Computed values

1. pristine TiN(100), reaction [C3H4F3S]* + MoCl5 → Cl* + [C3H4F3S]MoCl4 at a full inhibitor layer of CF3C2H4SH (bound by CF3C2H4SH → C3H4SF3* + ½ H2; 5.6 per nm²), less one molecule per cell,, 1.78 nm² cell: optB88-vdW//r2SCAN+rVV10 (remark: not checked against measurements; in the adsorbed product the ligand only bridges to the surface; other bonds change too) energy change of reaction from isolated reactants to adsorbed products -1.36 eV